| Compound | Space group | Functional | Result |
|---|---|---|---|
| lithium strontium vanadium nitride Li3SrVN3 | R-3, No. 148 | r2SCAN meta-GGA | hole effective mass in the ab plane 18 m0 |
| sodium ruthenium oxide Na2Ru2O7 | C2/m, No. 12 | r2SCAN meta-GGA | m* of holes at 5° from the a-axis 3.3 m0; hole mass along the b-axis 12 m0; effective mass of holes at 5° to the ab-plane normal 16 m0 |
| potassium zinc rhodium fluoride KZnRhF6 | Imma, No. 74 | r2SCAN meta-GGA | hole mass along the b-axis 1.9 m0; a-axis hole effective mass 26 m0 |
| Rb2KPaSe4 | P2/m | r²SCAN+rVV10 | hole mass along the b-axis 1.1 m0; effective mass of holes at 9° to the ab-plane normal 1.3 m0; m* of holes at 9° from the a-axis 1.8 m0 |